Calculated properties

Crystal, System, Functional, Remark, Result
aqueous cleavage of the Si-N bond of Si(OSi(OH)3)(OH)2-NHSiH3 (a cluster model of nitride with silica on it) by water, "pure water, 3 explicit water molecules added, via the associative pathway", ωB97M-V/SMD//B3LYP-D4, this method missed its lab check; ωB97M-V's Si-N barriers are far below those from measured etch rates, "effective activation Gibbs energy at 25 °C (maximum rise above the lowest preceding minimum, reactants included) 74.3 kJ/mol; log10 k (Eyring, per bond, k in s⁻¹, 25 °C, pure water) -0.2"
scission of the Si-N bond of Si(NH2)3-NH2 (a Si3N4 model cluster) by HF2⁻ in aqueous solution, "3 additional explicit waters, etchant concentration 1 mol/L, associative mechanism, alternative to the lowest-energy path located", ωB97M-V/C-PCM//B3LYP-D4, this method missed its lab check; ωB97M-V's Si-N barriers are far below those from measured etch rates, "effective activation Gibbs energy at 25 °C (maximum rise above the lowest preceding minimum, reactants included) 58.5 kJ/mol"